DFT results

According to DFT-r2SCAN, the (120) surface of RuN2 [Pnnm] has a workfunction of 4.44 eV. At the DFT-HSE06 level, orthorhombic HgGaSbTe [P2221] shows a calculated band gap of 0.00 eV. According to r2SCAN+rVV10, monoclinic Tl2ThTe3 [C2/m] has a G of 15 GPa and a Young's modulus (Y) of 40 GPa. At the r2SCAN+rVV10 level, orthorhombic Sc5SbAs2 [Pnma] shows an atomic volume of 21.0 Å³/atom.